Computed values

crystal; space group; case; functional; remark; substitution energy [eV]
ordered LiZnP₀.₅As₀.₅; #160; substitutional silicon on the phosphorus site, in-plane biaxial strain of +1.2%, (0001) orientation (pseudocubic {111}), 1-in-4 substitution; r2SCAN; doubtful: it includes the strain energy of another functional's geometry; 1.9
HfWN₂; #187; substitutional carbon on the nitrogen site, 1 out of 18; WC; doubtful: it includes the strain energy of another functional's geometry; 1.0